CoNiPd2 in P2/m by PBEsol -> density of states within about 0.2 eV of the Fermi level 1.356 states/eV per atom, mean Fermi velocity 2.480 10⁵ m/s, spin polarisation near the Fermi level -76.94 %, largest spin moment on one atom 1.934 μB, Drude plasma energy (mean over directions) 6.089 eV, resistivity times mean free path, ρλ (mean over directions) 6.181 10⁻¹⁶ Ω m²
Cl2MoP2W in P-6m2, on the lattice of MoWP2Br2 by LDA -> density of states within about 0.2 eV of the Fermi level 0.920 states/eV per atom
CuMgZn in Imma, +3.6% uniaxial strain along [100] by PBE -> density of states within about 0.2 eV of the Fermi level 0.265 states/eV per atom, uniaxial stress, positive in tension 3.869 GPa
Cu2Mg3O5 in Immm by r2SCAN -> density of states within about 0.2 eV of the Fermi level 0.505 states/eV per atom, spin polarisation near the Fermi level -100 %, largest spin moment on one atom 0.652 μB
SSe7Sn2Zr2, 2D slab, -1.2% uniaxial strain in its plane, at right angles to a shortest lattice vector by PBEsol -> density of states within about 0.2 eV of the Fermi level 0.195 states/eV per atom, energy relative to the unstrained cell 0.941 meV/atom, uniaxial stress, positive in tension -0.507 N/m
Zn2SbBr in P3m1, +2% uniaxial strain along [1-100] by rev-vdW-DF2 -> density of states within about 0.2 eV of the Fermi level 0.137 states/eV per atom
Bi4CrEu2Mn in Imm2 by PBE (remark: doubtful) -> density of states within about 0.2 eV of the Fermi level 0.952 states/eV per atom, spin polarisation near the Fermi level 0.87 %
Co2P in Fm-3m by PBEsol -> density of states within about 0.2 eV of the Fermi level 0.536 states/eV per atom, mean Fermi velocity 4.888 10⁵ m/s, shear modulus (Hill average) 117.4 GPa, Young's modulus (Hill average) 304.2 GPa, elastic constant C11 464.9 GPa, elastic constant C12 139.3 GPa
AlAsIn2Sb2 in P3m1, on the lattice of Ga2AlAsSb2 by PBE+D3 -> density of states within about 0.2 eV of the Fermi level 0.044 states/eV per atom
Al2CoIr in I4/mmm by PBE -> density of states within about 0.2 eV of the Fermi level 0.409 states/eV per atom
BiCu2PS2 in I4/mmm by rSCAN -> density of states within about 0.2 eV of the Fermi level 0.685 states/eV per atom
Sb2Te3 in Immm by LDA -> density of states within about 0.2 eV of the Fermi level 0.616 states/eV per atom
Ni3Si in Pm-3m, on the lattice of Ni3Ge by PBEsol (remark: doubtful) -> density of states within about 0.2 eV of the Fermi level 0.511 states/eV per atom
Al5CoCu in Cm, +1% biaxial strain in the (010) plane, other dimensions held by LDA -> density of states within about 0.2 eV of the Fermi level 0.453 states/eV per atom
PbWS2Se2 in P2/m by r2SCAN+rVV10 (remark: doubtful) -> density of states within about 0.2 eV of the Fermi level 0.272 states/eV per atom
C2MoV in R-3m by RPBE -> density of states within about 0.2 eV of the Fermi level 0.553 states/eV per atom, mean Fermi velocity 5.189 10⁵ m/s
MgRuP2 in R3m, at 3 GPa by PBE -> density of states within about 0.2 eV of the Fermi level 0.841 states/eV per atom, mean Fermi velocity 3.472 10⁵ m/s
MoN2Ti3 in Imm2 by PBEsol -> density of states within about 0.2 eV of the Fermi level 0.700 states/eV per atom
CoSi in Pm-3m, on the lattice of OsSi by LDA -> density of states within about 0.2 eV of the Fermi level 0.930 states/eV per atom, spin polarisation near the Fermi level -50.25 %, largest spin moment on one atom 0.639 μB
MoPt2-type VPt2 in Immm, +2.4% biaxial strain in the (100) plane by PBE -> density of states within about 0.2 eV of the Fermi level 0.720 states/eV per atom, mean Fermi velocity 4.587 10⁵ m/s, energy relative to the unstrained cell 24.92 meV/atom, mean in-plane stress, positive in tension 10.91 GPa
Al4Ba in I4/mmm, at 6 GPa by r2SCAN -> density of states within about 0.2 eV of the Fermi level 0.234 states/eV per atom
AuGaSi in F-43m by r2SCAN -> density of states within about 0.2 eV of the Fermi level 0.327 states/eV per atom, mean Fermi velocity 10.86 10⁵ m/s
C3Ti4 in R3m by PW91 -> density of states within about 0.2 eV of the Fermi level 0.399 states/eV per atom
Co2SnTa in Fm-3m by LDA (remark: doubtful: the smearing may have much effect on the result) -> density of states within about 0.2 eV of the Fermi level 1.212 states/eV per atom, mean Fermi velocity 1.756 10⁵ m/s, spin polarisation near the Fermi level -44.80 %, largest spin moment on one atom 0.519 μB
GeSiVZr in Pmm2, at 5 GPa by PBEsol -> density of states within about 0.2 eV of the Fermi level 0.534 states/eV per atom
Co3GePtSi3 in R3 by PBEsol -> density of states within about 0.2 eV of the Fermi level 0.458 states/eV per atom
GePd6Si2 in P-6, +3% biaxial strain in the (0001) plane, other dimensions held by PBE+D2 (remark: doubtful: the k-mesh, or the interpolation on it, may be too coarse) -> density of states within about 0.2 eV of the Fermi level 0.240 states/eV per atom
WCu in P4/mmm, -1% biaxial strain in the (001) plane by PBEsol -> density of states within about 0.2 eV of the Fermi level 0.721 states/eV per atom, mean Fermi velocity 5.334 10⁵ m/s, energy relative to the unstrained cell 2.274 meV/atom, mean in-plane stress, positive in tension -2.860 GPa
WReS4 in P-6m2 by LDA -> density of states within about 0.2 eV of the Fermi level 0.533 states/eV per atom
C4Nb2TaTi in P2/m by optB86b-vdW -> density of states within about 0.2 eV of the Fermi level 0.356 states/eV per atom
IrCu in P-6m2 by PBE -> density of states within about 0.2 eV of the Fermi level 1.248 states/eV per atom, mean Fermi velocity 2.929 10⁵ m/s
Au3CuSn4 in C2/m, -2% biaxial strain in the (001) plane by PBE -> density of states within about 0.2 eV of the Fermi level 0.346 states/eV per atom, energy relative to the unstrained cell 5.491 meV/atom, mean in-plane stress, positive in tension -1.973 GPa